Calculated properties

B2GP-PLYP-D3(BJ)//ωB97X-D3(BJ) predicts that the gas-phase dissociative electron attachment e⁻ + Co(C2Me2)(CO)(NO) → Co(CO)(NO)⁻ + MeC≡CMe (C2Me2: 2-butyne) (remark: not checked against measurements) has a thermochemical threshold energy at 0 K of 0.27 eV.
DFT (r2SCAN) gives the (431) twin boundary in θ-CuAl2 (remark: not checked against measurements; may include another fault beside the boundary) a grain boundary energy of 0.469 J/m² and an excess volume per area of -0.03 Å.
HSE06 on r2SCAN geometries gives a Ga atom (neighbours O at 1.83, 1.84 and 1.88 Å; nearest metal Zn at 2.89 Å; 1.74 Å from the defect) at an O vacancy (charge +1; the missing O was bonded to 1 In, 1 Ga and 1 Zn; nearest metals Ga at 1.7 Å, In at 1.9 Å, Zn at 2.0 Å, Ga at 3.2 Å and Zn at 3.5 Å) in amorphous In-Ga-Zn oxide (In:Ga:Zn = 2:1:1) (remark: a learned potential made the glass; this form is never the stable one in HSE06) a net s spin on the atom (in its PAW sphere) of 0.039 electrons, a net p spin on the atom (in its PAW sphere) of 0.057 electrons and a net d spin on the atom (in its PAW sphere) of 0.013 electrons.
scalar-relativistic MP2 predicts that an isolated pair of neutral O and Fe atoms (lowest electronic state found, relative to the separate atoms) (remark: not checked against measurements) has an interaction energy (0.4 Å apart) of 848.1 eV, an interaction energy (0.45 Å apart) of 598.6 eV, an interaction energy (0.5 Å apart) of 418.5 eV, an interaction energy (0.6 Å apart) of 210.5 eV, an interaction energy (0.7 Å apart) of 111.0 eV and an interaction energy (0.8 Å apart) of 60.97 eV.
r2SCAN+rVV10 predicts that the 180° wall between polar domains on the (21-30) plane of wurtzite ZnO (an IDB* with a kink every 2½ cells, whose step moves those kinks, at -2% biaxial strain across the polar axis) has a mean bond length of Zn (inside a domain) of 1.954 Å, a mean bond length of Zn (at the wall) of 1.950 Å and a mean bond length of Zn (at the moving wall's transition state) of 1.947 Å.
PBEsol on rescaled r2SCAN geometries gives a free-standing [110] NW (diameter 1.98 nm) of Al (aluminum) (space group No. 225) (55 atoms per repeat, 300 K, current along the wire) (remark: not checked against measurements) a ballistic conductance of 39.6 G₀, a ballistic conductance per cross-sectional area of 0.977 ×10¹⁵ S/m², a ratio to the bulk's ballistic conductance per area of 0.671 and a ratio to the bulk's conductivity (at the same constant relaxation time) of 0.423.
r2SCAN + T-matrix and Boltzmann transport predicts that Ge on C's site in 4H-SiC (space group P63mc) (4H polytype, hexagonal (h) C site, neutral, 1e20 defects/cm³) (remark: this method missed its lab check) has a lattice thermal conductivity at 300 K (perpendicular to c) of 190 W/(m K) and a lattice thermal conductivity at 300 K (along c) of 169 W/(m K).
r2SCAN+rVV10 gives HF adsorbed at the bare (100) facet of MgO (coverage 0.71 per nm², reacted: split into F (on Mg) and H (on O), 1 F-H bond opened) a nonlocal dispersion term of the adsorption energy of -0.07 eV.
HSE06 + transition-state theory with a kT/h prefactor gives an O-vacancy center near the dielectric/semiconductor interface of HfO2/SiO2/s-Si0.75Ge0.25(001) (strained to Si) (0.3 Å into the Si0.75Ge0.25 from interface 1, the upper (001) face of Si0.75Ge0.25 against SiO2, total charge 0, reaction: among the atoms of Si-Si + HCl, a step that breaks Si-Si and O-H and forms Si-H and Si-H) (remark: one path at one site in one model; a more direct path may be much lower; not checked against measurements) a log10 of the zero-point-corrected forward rate per second (at 125 °C) of -9.9 and a log10 of the zero-point-corrected forward rate per second (at 400 °C) of -0.4.
DFT (r2SCAN) predicts that a Ga atom (bonded to 4 O; 3.62 Å from the defect) at an O vacancy (charge +2; the missing O was bonded to 1 In, 1 Ga and 2 Zn; nearest metals Zn at 2.0 Å, Ga at 2.1 Å, Zn at 2.1 Å, In at 2.9 Å and Zn at 3.1 Å) in low-density amorphous structure of InGaZnO4 at 4.75 grams per cubic centimetre (remark: such values missed their lab check; a learned potential made the glass) has a quadrupole coupling C_Q of ⁷¹Ga of -31.9 MHz and a field-gradient asymmetry η of 0.54.
r2SCAN+rVV10 gives the reaction Al* + F* + CH3OH(g) → Al(OCH3)* + HF(g) at a top Al atom (originally bonded to 3 O and 3 F) on fluorinated α-phase Al2O3(0001) with 15.3 F per square nanometre (1.37 nm² cell) (remark: not checked against measurements) a reaction energy of the ligand's uptake of 0.16 eV.
PBE0-D3(BJ)//ωB97X-D3(BJ) predicts that gaseous SnH (name: tin monohydride) (remark: not checked against measurements) has a vertical ionization energy of 7.35 eV, an adiabatic ionization energy of 7.35 eV, a vertical electron affinity of 1.19 eV, an adiabatic electron affinity of 1.21 eV and an anion vertical detachment energy of 1.20 eV.